Mg$_3$Y$_2$As$_2$N$_2$ (space group R$\bar{3}$m) | r2SCAN+rVV10 | average volume per atom 17.4 A^3/atom
CrFeZnO$_4$ spinel (space group Imma) | r2SCAN+U | shear modulus 77 GPa | modulus of elasticity in tension 203 GPa